{"compound": "Cs2Al2P2S", "space_group": "C2/m, No. 12", "method": "HSE", "calculated minimum direct energy gap [eV]": 2.828}
{"compound": "rubidium lithium rhodium bromide Rb2LiRhBr6", "space_group": "P-3m1, No. 164", "system": "(10-10) surface plane, film 6.3 angstroms in thickness", "method": "HSE12s+SOC", "calculated minimum direct energy gap [eV]": 3.330}